Calculated properties

Compound, System, Functional, Remark, "Vacancy formation energy (relative to O2 at 0 K, uncorrected) [eV]", Number of electrons that the defect gives the bottom electrode's own atoms (Bader), Number of electrons that the defect gives the top electrode's own atoms (Bader)
orthorhombic (Pca2_1) Hf0.5Zr0.5O2(001) ferroelectric capacitor with Mo(110) electrodes at zero bias, "8 cation planes thick, ordered alloy, bcc Mo strained to fit the film, abrupt single-domain model, polarization counted from cubic fluorite, polarized from bottom to top, with one O vacancy between cation planes 7 and 8 from the bottom, on a site that is threefold in the bulk, one per 79 Å², neutral cell", r2SCAN+rVV10, not checked against measurements, 6.23, 0.02, -0.01